Formula; Case; Method; Remark; Total spin population on the Ca atoms [electrons]; Total spin population on the Hf atoms [electrons]; Total spin population on the O atoms [electrons]; Total spin population on the Sn atoms [electrons]
m-hafnia; Sn-Ca pair (Sn_{Hf}–Ca_{Hf}), charge state -1, total spin 1/2, approximate point group C1; r2SCAN on HSE06 geometries; this charge is never the stable one; 0.01; -0.02; 1.01; -0.01